Calculated properties

a-In–Ga–Zn–O with cation ratio In:Ga:Zn = 2:1:3, Zn atom (neighbours O at 1.93, 1.96, 2.00 and 2.01 Å; nearest metal Zn at 2.77 Å; 2.16 Å from the defect) at an O vacancy (charge +2; the missing O was bonded to 2 Ga and 2 Zn; nearest metals Ga at 2.1 Å, Zn at 2.2 Å, Zn at 2.4 Å, Ga at 2.4 Å and Zn at 3.2 Å); LAK on r2SCAN geometries (remark: such values missed their lab check; a learned potential made the glass); quadrupole coupling C_Q of ⁶⁷Zn 24.0 MHz; field-gradient asymmetry η 0.28